Calculations on LuHf2NbO8 (space group I-4) with HSE06 hybrid DFT yield a formation energy from the elements of -3.39 eV/atom.
With DFT (PBEsol), we obtain for BeCd4S5 (space group I-4) an elastic stiffness c13 of 57.99 GPa, an elastic stiffness c33 of 87.88 GPa, an elastic stiffness c44 of 32.64 GPa, a νH of 0.344, an isotropic aggregate VP of 4.589 km s⁻¹ and a vt (polycrystal) of 2.235 km s⁻¹.